Computed values

According to PBE, Ni₆SiS₂ (No. 107) has a volume of 12 Å³/atom. According to PBEsol, LaNiAl₂ (No. 65) (under biaxial strain of +1.5% in the (001) plane) has a longest distance from Ni to its first shell of neighbours of 2.561 Å and a strain normal to the (001) plane of -1.304 %. According to PBEsol, Cd₃Se₂Te (No. 156) (+0.75% axial strain in the [0001] direction) has a volume of 30 Å³/atom. According to r2SCAN, ZrHfCl₆ (No. 162) (remark: doubtful: it includes the strain energy of another functional's geometry) has a formation energy of -2.0 eV/atom.